DFT results

Compound & Functional & Remark & Result \\
\hline
ScAl$_{3}$(110) on an YGa$_{2}$(10-11) substrate, fit 2 & r2SCAN+rVV10 & - & work per unit area to separate the interface into two free surfaces 2.13 J/m^2; shortest interatomic distance across the interface 2.56 angstrom; CPD -0.688 eV \\
hexagonal YSi$_{2}$(11-20) on an InN(10-10) substrate & r2SCAN+rVV10 & this method failed a lab check: work of separation & work per unit area to separate the interface into two free surfaces 1.70 J/m^2 \\
MgAl$_{2}$C$_{2}$(10-11) on a cubic ZnS(110) substrate & r2SCAN+rVV10 & - & work per unit area to separate the interface into two free surfaces 0.740 J/m^2; shortest interatomic distance across the interface 2.08 angstrom; interface dipole potential step ΔV -1.30 eV \\
R-3 Mo3Te4(01-12) on I4/mmm TiAl3(101), fit 3 & r2SCAN+rVV10 & - & work per unit area to separate the interface into two free surfaces 1.71 J/m^2; shortest interatomic distance across the interface 2.58 angstrom; CPD 0.785 eV \\